| Formula | Symmetry | System | Method | Remark | Net spin on all the Co atoms [electrons] | Net spin on all the O atoms [electrons] | Net spin on all the Sn atoms [electrons] |
|---|---|---|---|---|---|---|---|
| rutile SnO₂ | No. 136 | substitutional cobalt on the tin site (CoSn), +1 charge state, total spin 1, close to C2v | PBEsol on HSE06 geometries | the ground state is unsure; another electronic state than HSE06's; not a gapped ground state in this method | 1.02 | 1.00 | -0.02 |